Calculated properties

Compound  Symmetry  Functional  Result
FrIF2  R-3m  r²SCAN shifted to the HSE06 gap + SOC  refractive index at 589 nm (across c) 1.54; refractive index at 589 nm (along c) 1.75
NbCu₃Zn₂  P4/mmm  r²SCAN  absorption of a small sphere in water (400 to 700 nm) 20 μm²/μm³; absorption of a small sphere in water (700 to 1350 nm) 2.9 μm²/μm³
Rh₃Ge  I4/mcm  r²SCAN  mean Bader basin volume (Rh) 14.7 Å³; mean Bader basin volume (Ge) 11.6 Å³
ScCu₄Zn  F4̄3m  r²SCAN  states at the Fermi level 0.47 per eV per atom
La₂Pt₆Sb  C2/m  r²SCAN  quadrupole coupling size (Sb) 45.6 MHz; highest NQR line (Sb) 12.9 MHz
K₃Mo₄O₁₃F·3H₂O  P1̄  r²SCAN  electron density of states mass 18 m_e; effective density of conduction states at 300 K 1.9e+21 per cm³; distance to the next conduction band 0.03 eV; hole mass 46 m_e; hole density of states mass 16 m_e; effective density of valence states at 300 K 1.7e+21 per cm³
Rh₂SnTe  P2₁/c  r²SCAN  resistivity times mean free path along worst axis 37.1 ×10⁻¹⁶ Ω m²
BaPd2P3  P21/c  r²SCAN  energy above hull 0.0 meV/atom; cohesive energy 4.26 eV/atom; density 5.42 g/cm³
BaUP₂S₈  P4₂/mbc  r²SCAN+rVV10  hole mass (along c) 4.7 m_e
YAgGa₂Al  I4̄m2  r²SCAN  shear modulus 55.9 GPa; Young's modulus 139 GPa; Poisson ratio 0.24; density 6.37 g/cm³; hydrostatic bulk modulus 90.4 GPa; universal anisotropy index 0.08
Ta₃Fe  P4/mmm  r²SCAN  volume 16.3 Å³/atom
TiMnCo₂  P4/mmm  r²SCAN  magnetic moment 1.25 μB/atom